Computed values

We ran r²SCAN+SOC on a lead atom occupying a silver lattice site (PbAg) (site 2 of 4) in orthorhombic AgAl [Fmm2, orthorhombic] (substituted fraction x = 1/12) and found that its substitution energy E$_{sub}$ is 1.30 eV. When a neutral vacancy on the palladium sublattice (VPd) in monoclinic PdNi$_3$GeSi$_3$ [Pm, monoclinic] (32-atom supercell) is calculated with DFT (r2SCAN), the mean outward displacement of first-shell atoms from the defect site is -0.081 Å and the maximum change in position of a host atom is 0.199 Å. We ran DFT-PBEsol on a niobium atom occupying a calcium lattice site (NbCa) in triclinic CaGe$_2$O$_5$ [P-1, triclinic] (x_Nb = 16.7%) (remark: doubtful: the moment doesn't fit the electron count, so bands are partly filled on this k-mesh) and found that its net spin magnetisation per cell is 1.975 μ_B and its largest atomic spin magnetic moment is 1.066 μ_B. In the lab, undoped Ca2SnO4 (Pbam) shows a band gap of 5.05 eV. When a tellurium atom occupying a tin lattice site (TeSn) in orthorhombic Ca$_2$SnO$_4$ [Pbam, orthorhombic] (substituted fraction x = 1/8) is calculated with DFT-PBEsol, the calculated maximum bandgap in the neighbourhood of the Fermi energy is 1.550 eV and the calculated electronic gap between occupied and empty levels is 1.550 eV.